Calculated properties

Q: What does PBE give for tetragonal KLiHI [P4mm] ((100) plane strained biaxially by +3%)?
A: The strain energy Es is 5.077 meV atom⁻¹ and the mean biaxial stress (tension positive) is 0.960 GPa.

Task: estimate the PBE result for rhombohedral AlInO3 [R-3c].
Answer: E_f -2.15 eV/atom

Task: estimate the PBE+U result for orthorhombic EuRhAs2 [Pnma].
Answer: highest spin moment of any atom 6.720 μ_B

Q: What does AM05 give for ZrTiMo2Si4 [Pmm2]?
A: The DOS within ~0.2 eV of EF is 0.641 states/eV per atom.

Task: estimate the PBE result for HfWO4 [P21] (+1.5% biaxial strain in the (001) plane).
Answer: strain energy Es 4.391 meV atom⁻¹ and mean biaxial stress (tension positive) 4.465 GPa

Task: estimate the r2SCAN+rVV10 result for GeBi3SbTe7 [P3m1].
Answer: electron effective mass m* 0.18 mₑ

Task: estimate the r2SCAN+rVV10 result for CSi11 [C2] (remark: doubtful).
Answer: electron effective mass m* 0.31 mₑ

Q: What does PBE+D3(BJ) give for hexagonal AlBNAs [P-6m2] (uniaxial strain ∥ [11-20]: -2%)?
A: The length of lattice vector c is 6.485 Å, the ρ is 3.577 g/cm³, the average nearest-neighbor distance is 1.865 Å, the shortest bond length from B to its first coordination sphere is 1.865 Å, the maximum first-shell B–neighbour separation r_max is 1.877 Å and the mean strain normal to the load axis is 0.386 %.

Q: What does PET-OMAD-S (machine-learned potential) give for monoclinic Mg3Zn3SSe5 [Cm]?
A: The average volume per atom is 23.6 Å³/atom.

Task: estimate the PET-OMat-S (machine-learned potential) result for monoclinic Ge3Sn2SiN8 [Pm] (uniaxial strain ∥ [100]: +1%).
Answer: strain energy Es 0.622 meV atom⁻¹ and axial stress under uniaxial loading (tensile positive) 1.494 GPa

Task: estimate the PBE0@PBE result for tetragonal Ge2CO2 [I-4m2] ((001) plane strained biaxially by +0.5%).
Answer: calculated minimum direct band gap 3.448 eV

Task: estimate the PBE result for tetragonal YAlN2 [P4/mmm].
Answer: average volume per atom 12.2 Å³/atom